Calculated properties

According to r2SCAN, Ba2SrSi6 (P6/mmm) has a color coordinate L* of 70, an a* value of 20, a b* of 15 and a C*ab of 25.

According to r2SCAN, BIr (P63/mmc) has a color coordinate L* of 72, an a* value of 0.00, a b* of -1 and a C*ab of 1.

At the r2SCAN level, Ag4GaSr2Zn3 (P-4m2) shows a color coordinate L* of 91, an a* value of -1, a b* of 2 and a C*ab of 2.

According to r2SCAN, Cu2Ge4La3Pt2 (Immm) has a color coordinate L* of 72, an a* value of -2, a b* of 5 and a C*ab of 6.

According to r2SCAN, Al3CuHf3Pd2 (P-62m) has a color coordinate L* of 80, an a* value of 3, a b* of 0.00 and a C*ab of 3.

At the r2SCAN level, LaNiPtSn2 (P21/m) shows a color coordinate L* of 75, an a* value of 0.00, a b* of 9 and a C*ab of 9.

At the r2SCAN level, NbRu2Ti (Fm-3m) shows a color coordinate L* of 80, an a* value of 0.00, a b* of -5 and a C*ab of 5.

According to r2SCAN, BLa2Pt6Rh (R-3m) has a color coordinate L* of 80, an a* value of -1, a b* of 7 and a C*ab of 7.

At the r2SCAN level, BiIn3Pd4Sr2 (P-4m2) shows a color coordinate L* of 86, an a* value of -2, a b* of 20 and a C*ab of 20.

According to r2SCAN, TiV2Co (Immm) has a color coordinate L* of 81, an a* value of 0.00, a b* of 3 and a C*ab of 3.

At the r2SCAN level, SrRu2BP (I4mm) shows a color coordinate L* of 69, an a* value of -2, a b* of 3 and a C*ab of 3.

According to r2SCAN, Pd2Sr3Zn9 (Immm) has a color coordinate L* of 87, an a* value of -3, a b* of 11 and a C*ab of 11.